When bismuth on the arsenic site (next to 3 Pd and 6 Zr) in ZrPdAs [P31m] (1 in 9) is calculated with MS-B86bl (remark: doubtful: the average over energy may be far from the value at the Fermi level itself, and can even change the other way), the D(E) averaged from about 0.4 eV below to about 0.4 eV above E_F is 0.582 states/eV per atom.
When a sheet of TaW2S4Se2 is calculated with WC (remark: doubtful), the workfunction is 5.33 eV.